Computed values

compound; space group; theory; mixing energy relative to Ge3Si3N8 and Sn3Si3N8 in the Cc structure [meV/atom]
monoclinic Sn2GeSi3N8; Cc; HSE06; -25.66